Computed values

* lone Al adatom on 3% biaxially compressed Ta(110): r2SCAN+rVV10 nearest-neighbor Ta distance at the lowest-energy site 2.64 angstrom, adatom height at the lowest-energy site, relative to the outermost atom of the clean surface 1.96 angstrom, net atomic charge from Bader analysis at the most stable site 0.16 e, absolute Hirshfeld spin moment of the adatom at its most stable site 0.00 μ_B